Calculated properties

[r2SCAN meta-GGA] SrRh2As2 (space group P2_1/c), (001) surface plane, 8.4 Å film: nearest-neighbor distance averaged over all atoms = 2.551 Å, slab thickness between the outermost nuclei = 6.652 Å, shortest interatomic distance = 2.346 Å
[r2SCAN meta-GGA] NiAuSn3 (space group P2_1/c), (110) surface plane, 9.2 Å film: nearest-neighbor distance averaged over all atoms = 2.629 Å, slab thickness between the outermost nuclei = 8.246 Å, shortest interatomic distance = 2.516 Å